Simulation summary

melt-quenched amorphous Hf–Mg–Sr–O–N (29.1 at.% Hf, 4.4 at.% Mg, 2.9 at.% Sr, 59.8 at.% O and 3.8 at.% N)
functional: r2SCAN+rVV10
remark: a learned potential made the glass
density: 8.64 g/cm³

melt-quenched amorphous Sn₁₈.₈Ga₁₀.₁In₇.₂O₆₃.₈
functional: r2SCAN+rVV10
remark: a learned potential made the glass
density: 6.38 g/cm³